Simulation summary

the reaction NH2N* → NHN* + H* on Pt(111) / r2SCAN+rVV10//rev-vdW-DF2 (remark: the same calculation in rev-vdW-DF2 missed its lab check) / activation barrier from the adsorbed reactant 1.02 eV
the reaction Ni(Me-amd)2* → Ni(CH3NC(CH3)NCH2)(Me-amd)* + H* on Ni/Si-terminated NiSi(111) precovered with 1.3 Me-amd per nm², 1.54 nm² cell, Me-amd: N,N'-dimethylacetamidinate / r2SCAN+rVV10//rev-vdW-DF2 (remark: the same calculation in rev-vdW-DF2 missed its lab check on clean surfaces' barriers) / activation barrier from the adsorbed reactant 0.90 eV / energy of the transition state relative to the gas-phase reactant -3.70 eV / energy of the transition state less that on the clean surface, both relative to the gas 0.15 eV
dissociation of adsorbed cyclo[CH(O)CHCHCHCH] into cyclo[CCHCH(O)CHCH]* and H* on Ir(100) / rev-vdW-DF2 (remark: this method missed its lab check) / activation barrier from the adsorbed reactant 0.88 eV
reaction SiF* → F* + Si* on Si-terminated ZrSi2(021) (axes c < a < b) / optB88-vdW//rev-vdW-DF2 (remark: the same calculation in rev-vdW-DF2 missed its lab check) / activation barrier from the adsorbed reactant 1.08 eV
the reaction Rh(MeCp)(chd)* → Rh(cyclo[C(CH2)CHCHCHCH])(chd)* + H* on Rh(111) precovered with 5.7 NH per nm², 1.57 nm² cell, chd: 1,3-cyclohexadiene / rev-vdW-DF2 (remark: this method missed its lab check on clean surfaces' barriers; the barrier may be far too high, as the path may not begin at the reactant's lowest pose) / activation barrier from the adsorbed reactant 1.10 eV
the reaction N2H4* → NH2NH* + H* on Mo(110) precovered with 12.5 CO per nm², 1.12 nm² cell / optB88-vdW//rev-vdW-DF2 (remark: the same calculation in rev-vdW-DF2 missed its lab check on clean surfaces' barriers) / activation barrier from the adsorbed reactant 1.36 eV / reverse activation barrier from the separately adsorbed products 1.83 eV / energy of the transition state less that on the clean surface, both relative to the gas 1.00 eV
surface reaction SiHCH₂CHCH₂_ads → CH₂CHCH₂_ads + SiH_ads at the Co/Si-terminated (110) surface of CoSi₂ / rev-vdW-DF2 (remark: this method missed its lab check; the surface itself rearranges) / activation barrier from the adsorbed reactant 1.14 eV
AlH(N(CH₃)₂)(a) → Al(N(CH₃)₂)(a) + H(a) over Al-terminated NiAl(100) / rev-vdW-DF2 (remark: this method missed its lab check) / activation barrier from the adsorbed reactant 0.34 eV